monoclinic HfO2 (#14), barium–hydrogen defect pair (Ba_Hf–H_i), charge 0, spin 1/2, about C1 symmetry, nucleus: Hf with 8 O at 2.04 to 2.88 Å, 2.15 Å from the atom with the most spin
functional: DD-PBE0 on HSE06 geometries
remark: this charge is never the stable one; the isotropic part lacks core polarization
A_iso(¹⁷⁷Hf): -9.72 MHz
¹⁷⁷Hf dipolar HFC A_dip (A∥ = A_iso + 2A_dip): -0.51 MHz

a-SiO2 with free OH (reconstructed) + 2.8 HCl nm⁻², recoil ejection of HCl from the surface, 0 K, 1.45 nm² cell, kick of HCl as one unit along the outward surface normal, not covalently bound, Cl 1.35 Å beneath the topmost atom
functional: RPBE on r²SCAN geometries
remark: not checked against measurements; a learned potential made the glass
neutral HCl removal energy at frozen geometry: 0.36 eV